Simulation summary

| Compound | Symmetry | System | Theory | Remark | Result | lab value |
|---|---|---|---|---|---|---|
| Ti2WNi | Fm-3m | - | LDA | - | volume 14 Å³/atom | - |
| Sr2HfPtO6 | C2/m | -1.5% biaxial strain in the (001) plane | HSE06 | - | calculated smallest direct gap 3.573 eV | - |
| BSiPN4 | #146 | - | r2SCAN | - | hole mass (harmonic mean over directions) 1.158 m_e | - |
| ZnAg3Zr4Bi4 | #107 | - | LDA | doubtful: it includes the strain energy of another functional's geometry | energy of formation -0.2 eV/atom | - |
| MgZnSeTe | #160 | +1.6% biaxial strain in the (0001) plane | DSH | - | calculated smallest direct gap 2.848 eV | - |
| scandium aluminate | #11 | - | PBEsol | - | elastic Debye temperature 677.9 K | - |
| BaSrGe | F-43m | - | LDA | - | shear modulus (Hill average) 12.30 GPa; Young's modulus (Hill average) 32.01 GPa; elastic constant C11 52.55 GPa; elastic constant C12 13.91 GPa; elastic constant C44 9.02 GPa; Poisson's ratio (Hill average) 0.301 | - |
| In2BiS | #166 | - | HSE06 | doubtful: it relaxed to a cell whose proportions differ from the given one's by over 8% | density of states within about 0.2 eV of the Fermi level 0.359 states/eV per atom; mean Fermi velocity 9.622 10⁵ m/s; shear modulus (Hill average) 11.52 GPa; Young's modulus (Hill average) 32.24 GPa; elastic constant C11 66.74 GPa; elastic constant C12 46.73 GPa | - |
| KAuTe2 | P4/mbm | - | HSE06 | - | calculated band gap 1.3 eV | - |
| In7N3Sb4 | #146 | - | PET-OMAD-S (machine-learned potential) | - | volume 24 Å³/atom | - |
| Ga3P2As | #156 | - | r2SCAN | - | calculated band gap 1.6 eV | - |
| NaBa4CuC2O10 | I-42m | at 6 GPa | r2SCAN+D3(BJ)+SOC | - | volume 13 Å³/atom | - |
| rhodium metal | #194 | +2% biaxial strain in the (0001) plane, other dimensions held | PBEsol | - | resistivity from phonons at 300 K (in the basal plane) 9.386 μΩ cm; resistivity from phonons at 300 K (along c) 8.633 μΩ cm; electron-phonon coupling constant λ 0.459; electrons' mean free path at 300 K 5.049 nm | unstrained Rh (Fm-3m): resistivity = 4.7 μΩ cm (293 K, pure, annealed), resistivity = 4.35 μΩ cm (near 273 K (temperature printed as 237 K)), electron–phonon coupling constant = 0.27 (empirical, from tunnelling, Tc and specific heat) |
| TiCrSi3C5 | P3m1 | - | r2SCAN | doubtful | hole mass (harmonic mean over directions) 0.523 m_e | - |
| ordered LiSe0.75S0.25 | #156 | +1.8% shear strain between [0001] and [11-20] | HSE06 | - | mean distance to the nearest neighbour 2.499 Å; shortest distance from Li to its first shell of neighbours 2.549 Å; longest distance from Li to its first shell of neighbours 2.785 Å | - |
| RbKAuP | #11 | - | MS2 | - | volume 29 Å³/atom | - |
| K2CaPbO4 | #10 | - | HISS+SOC | - | bulk modulus 84 GPa | - |
| ZrSn2Se4Te2 | #156 | - | TM | doubtful: it includes the strain energy of another functional's geometry | energy of formation -0.6 eV/atom | - |
| MgPd5 | #65 | +2.4% biaxial strain in the (001) plane | PBEsol | - | density of states within about 0.2 eV of the Fermi level 1.056 states/eV per atom; energy relative to the unstrained cell 7.233 meV/atom; mean in-plane stress, positive in tension 2.918 GPa | - |
| AlNb2GaSb2 | #115 | - | PET-OMat-S (machine-learned potential) | - | shear modulus (Hill average) 52.06 GPa; Young's modulus (Hill average) 135.7 GPa; elastic constant C11 144.5 GPa; elastic constant C12 120.1 GPa; elastic constant C13 77.11 GPa; elastic constant C33 195.8 GPa | - |
| Zn6S2SeTe3 | #156 | - | r2SCAN+D3(BJ) | - | mean electron mass 0.16 m_e | - |
| NaF3 | #166 | - | PBEsol | - | volume 12 Å³/atom | - |
| L12 Ni3Ge | #221 | +0.8% uniaxial strain along [111] | PBEsol | - | volume 11 Å³/atom | - |
| CaMgAgAuZn | #20 | - | r2SCAN | - | density of states within about 0.2 eV of the Fermi level 0.459 states/eV per atom | - |
| Ga2Si2O7 | #12 | - | PBEsol | - | volume 10 Å³/atom | - |
| Ba2LaTaO6 | #12 | - | LDA | - | volume 15 Å³/atom | - |
| Ag2Pt5 | #139 | - | PBEsol | - | energy of formation 0.0 eV/atom | - |
| KB2TaO6 | #148 | - | HSE06+BSE | - | binding energy of the lowest direct exciton 1.362 eV; energy of the lowest bright exciton 4.241 eV; refractive index at 589 nm with excitons 1.884 | - |
| Pt2Cl5F3 | #8 | - | TASK | - | mean electron mass 0.82 m_e | - |
| PtSe2 | R-3m | at 0.5 GPa | r2SCAN+D3(BJ) | - | calculated smallest direct gap 0.883 eV | - |
| Ga2S2BrI | Pmm2 | - | r2SCAN+D3(BJ) | - | lowest optical phonon at the zone centre (negative if imaginary) 50.95 cm⁻¹ | - |
| ordered Sc0.2Al0.8N | #119 | - | PET-MAD-S 1.6+D3(BJ) (machine-learned potential) | - | bulk modulus 188 GPa | - |